First-principles data

copper magnesium indium sulfide CuMg<sub>2</sub>InS<sub>4</sub> (space group Pmn2<sub>1</sub>, #31), temperature: 300, grain: 20 by Boltzmann equation in r2SCAN+rVV10 => direction-averaged lattice contribution to the thermal conductivity at room temperature from Boltzmann transport theory at the r2SCAN level 6.33 W m-1 K-1, lattice thermal conductivity along the least conductive direction at room temperature (BTE, r2SCAN) 5.42 W m-1 K-1, lattice thermal conductivity anisotropy ratio κ<sub>max</sub>/κ<sub>min</sub> at room temperature (BTE, r2SCAN) 1.30, average relative linewidth ⟨Γ/ω⟩ at room temperature from the r2SCAN phonon Boltzmann equation 2.07 %, coherence fraction κ<sub>C</sub>/(κ<sub>P</sub> + κ<sub>C</sub>) at room temperature from r2SCAN BTE calculations 2.81 %, mean phonon thermal conductivity κ<sub>ph</sub> at room temperature and 20 nm grain size calculated using r2SCAN with van der Waals corrections 1.69 W m-1 K-1
Ag2InAlSe4 (space group I-4), temperature: 300 by Boltzmann equation in r2SCAN => direction-averaged lattice contribution to the thermal conductivity at room temperature from Boltzmann transport theory at the r2SCAN level 0.66 W m-1 K-1, lattice thermal conductivity along the least conductive direction at room temperature (BTE, r2SCAN) 0.59 W m-1 K-1, lattice thermal conductivity anisotropy ratio κ<sub>max</sub>/κ<sub>min</sub> at room temperature (BTE, r2SCAN) 1.19, average relative linewidth ⟨Γ/ω⟩ at room temperature from the r2SCAN phonon Boltzmann equation 5.27 %, coherence fraction κ<sub>C</sub>/(κ<sub>P</sub> + κ<sub>C</sub>) at room temperature from r2SCAN BTE calculations 16.20 %
potassium copper zirconium telluride KCuZrTe<sub>3</sub> (space group Pnma, #62), temperature: 300 by Boltzmann equation in r2SCAN => direction-averaged lattice contribution to the thermal conductivity at room temperature from Boltzmann transport theory at the r2SCAN level 1.14 W m-1 K-1, minimum over directions of the r2SCAN lattice thermal conductivity (LTC) at room temperature 0.38 W m-1 K-1, κ<sub>ph</sub> anisotropy (most conductive over least conductive direction) at room temperature in r2SCAN 5.6, average frequency-normalised phonon broadening at room temperature at the r2SCAN level 3.3 %, coherence fraction κ<sub>C</sub>/(κ<sub>P</sub> + κ<sub>C</sub>) at room temperature from r2SCAN BTE calculations 14.05 %
lutetium indium oxide LuInO<sub>3</sub> (space group Ibca, #73), temperature: 300 by Boltzmann equation in r2SCAN => direction-averaged lattice contribution to the thermal conductivity at room temperature from Boltzmann transport theory at the r2SCAN level 10.35 W m-1 K-1, minimum over directions of the r2SCAN lattice thermal conductivity (LTC) at room temperature 9.69 W m-1 K-1, κ<sub>ph</sub> anisotropy (most conductive over least conductive direction) at room temperature in r2SCAN 1.13, average frequency-normalised phonon broadening at room temperature at the r2SCAN level 1.7 %, coherence fraction κ<sub>C</sub>/(κ<sub>P</sub> + κ<sub>C</sub>) at room temperature from r2SCAN BTE calculations 6.26 %
magnesium beryllium selenide MgBe<sub>2</sub>Se<sub>3</sub> (space group Cmc2<sub>1</sub>, #36), temperature: 300, grain: 20 by Boltzmann equation in r2SCAN => direction-averaged lattice contribution to the thermal conductivity at room temperature from Boltzmann transport theory at the r2SCAN level 20.29 W m-1 K-1, lattice thermal conductivity along the least conductive direction at room temperature (BTE, r2SCAN) 18.12 W m-1 K-1, lattice thermal conductivity anisotropy ratio κ<sub>max</sub>/κ<sub>min</sub> at room temperature (BTE, r2SCAN) 1.20, average relative linewidth ⟨Γ/ω⟩ at room temperature from the r2SCAN phonon Boltzmann equation 0.60 %, coherence fraction κ<sub>C</sub>/(κ<sub>P</sub> + κ<sub>C</sub>) at room temperature from r2SCAN BTE calculations 0.67 %, average lattice thermal conductivity at room temperature for a grain size of 20 nm (r2SCAN) 4.15 W m-1 K-1
ZnBe3Se4 (space group I-42m), temperature: 300 by Boltzmann equation in r2SCAN => direction-averaged lattice contribution to the thermal conductivity at room temperature from Boltzmann transport theory at the r2SCAN level 25.83 W m-1 K-1, lattice thermal conductivity along the least conductive direction at room temperature (BTE, r2SCAN) 25.34 W m-1 K-1, lattice thermal conductivity anisotropy ratio κ<sub>max</sub>/κ<sub>min</sub> at room temperature (BTE, r2SCAN) 1.03, average frequency-normalised phonon broadening at room temperature at the r2SCAN level 0.5 %, coherence fraction κ<sub>C</sub>/(κ<sub>P</sub> + κ<sub>C</sub>) at room temperature from r2SCAN BTE calculations 0.54 %
CuZn2AlTe4 (space group I-4), temperature: 300 by Boltzmann equation in r2SCAN+rVV10 => direction-averaged lattice contribution to the thermal conductivity at room temperature from Boltzmann transport theory at the r2SCAN level 12.55 W m-1 K-1, lattice thermal conductivity along the least conductive direction at room temperature (BTE, r2SCAN) 12.28 W m-1 K-1, lattice thermal conductivity anisotropy ratio κ<sub>max</sub>/κ<sub>min</sub> at room temperature (BTE, r2SCAN) 1.03, mode-averaged phonon linewidth normalized by frequency at room temperature in r2SCAN with van der Waals corrections 0.9 %
chalcopyrite copper indium diselenide, temperature: 300 by Boltzmann equation in r2SCAN (remark: without scattering by electrons) => direction-averaged lattice contribution to the thermal conductivity at room temperature from Boltzmann transport theory at the r2SCAN level 7.65 W m-1 K-1, minimum over directions of the r2SCAN lattice thermal conductivity (LTC) at room temperature 7.53 W m-1 K-1, lattice thermal conductivity anisotropy ratio κ<sub>max</sub>/κ<sub>min</sub> at room temperature (BTE, r2SCAN) 1.05; vs observed: thermal conductivity 0.086 W/(cm K) (273 K)